DFT results

* CoLa2O5Ra in No. 71: r²SCAN+U largest atomic magnetic moment 2.50 μB, saturation magnetization 0.00 T, energy of the lowest non-ferromagnetic order relative to the ferromagnetic state -43 meV per magnetic atom